Computed values

Task: estimate the r2SCAN+rVV10 result for a free-standing (001) film of 10 cation layers cut from rutile (P42/mnm) TiO2 (2×2 cell, with 2 H2O taken up on each face per 84 Å² cell) (remark: not checked against measurements; these methods wrongly put other TiO2 phases below rutile).
Answer: relative energy (bulk P42/mnm rutile plus free H2O at 0 K taken as zero) 295.3 meV per cation